DFT results

Formula; System; Method; Remark; QTAIM charge of Ar [e]; Maximum host-atom displacement [angstrom]; Energy cost of deforming the glass [eV]
low-density non-crystalline SiO₂; one Ar atom, at rest in the lowest-energy site of one cell, centered 3.39 Å from the nearest atom of the pristine glass, shortest contact Ar–O 3.40 Å; r2SCAN+rVV10; the glass is a bond-switching model; 0.00; 0.01; 0.00